Computed values

* Mo$_2$GaC MAX phase (P6$_3$/mmc): PBE volume 13.4 Å³ per atom
* KZr3Se4 (P-6m2): r2SCAN density 5.83 g/cm³, energy above competing phases 41 meV/atom, cohesive energy 5.03 eV/atom, states at Fermi level 0.49 per eV per atom
* Si3BC3P (P3m1): r2SCAN volume 10.7 Å³ per atom
* Ca$_2$GaON(1 1 0) surface (P4/nmm): r2SCAN surface energy 0.64 J/m²